Simulation summary

* β-Si3N4(0001) with 6.0 NH2 and 6.0 NH per nm², reaction N-H* + Mg(EtCp)2 → N-Mg(EtCp)* + EtCpH (first ligand exchange), 1.50 nm² cell: HSE06-D3(BJ)//r²SCAN+rVV10 slab ε_LUMO referenced to the vacuum level (after the step, any evolved gas removed) -1.18 eV
* (2×1)-reconstructed Si0.5Ge0.5(100) surface with each dimer atom terminated by one hydrogen atom, etch step (*Ge)(*Si)(*SiH)Ge(OH) + H2O(g) + H2O(g) → (*Si)(*SiH)Ge(OH)2 + *GeH + H2O(g) (H2O breaking the Ge-Ge back bond, with a second H2O as the proton's relay), at the reacting Ge, whose initial neighbours O, Si, Si and Ge sit at 1.81, 2.40, 2.47 and 2.45 Å, with cleavage of the 2.45 Å bond, lateral cell area 1.22 nm²: HSE06-D3(BJ)//r²SCAN+rVV10 (remark: its k-points omit Γ, so the gap may be too wide; one random arrangement of the alloy) position of the slab's lowest empty electronic level after the step and loss of any gaseous product (vacuum level set to zero) -3.28 eV
* α-cristobalite SiO2(101) with a single-silanol density of 4.9 nm⁻², reaction O-AlMeCl* + NH2 → O-AlCl(CH2)* + NH3 (hydrogen abstraction by a radical; following O-H* + AlMe2Cl → O-AlMeCl* + CH4; the grafted Al is bonded to one O and one OH of the surface), A_cell = 1.63 nm²: HSE06-D3(BJ)//r²SCAN+rVV10 slab ε_LUMO referenced to the vacuum level (after the step, any evolved gas removed) -2.72 eV
* (100) face of germanium in the 2×1 reconstruction, with each dimer passivated by one SH and one H and SH confined to one side of the row, etch step (*Ge)2(*GeH)Ge(SH) + HBr(g) → (*Ge)2(*GeH)GeBr + H2S(g) (HBr replacing SH), at the Ge that loses its 2.27 Å bond, starting from S at 2.27 Å and Ge at 2.45, 2.46, 2.51 Å, 1.28 nm² surface cell: HSE06-D3(BJ)//r²SCAN+rVV10 (remark: its k-points omit Γ, so the gap may be too wide) position of the slab's lowest empty electronic level after the step and loss of any gaseous product (vacuum level set to zero) -3.94 eV
* Si(100)(2×1) with two I atoms per dimer (one on each Si), etch step (*Si)2(*SiI)SiI + H2O(g) → (*Si)2(*SiI)Si(OH) + HI(g) (H2O replacing I), A_cell = 1.18 nm²: HSE06-D3(BJ)//r²SCAN+rVV10 (remark: includes the strain of a crowded layer; its k-points omit Γ, so the gap may be too wide) position of the slab's lowest empty electronic level after the step and loss of any gaseous product (vacuum level set to zero) -4.00 eV